First-principles data

Calculations on Co solute at the (11-21)[1-100] symmetrical tilt grain boundary in hcp Ru (solute concentration at the boundary of 1 atom/0.84 nm²) with RPBE (remark: the same calculation in r2SCAN missed its lab check) yield a segregation energy at the preferred site with respect to the substitutional position in bulk Ru (negative = exothermic) of -0.24 eV.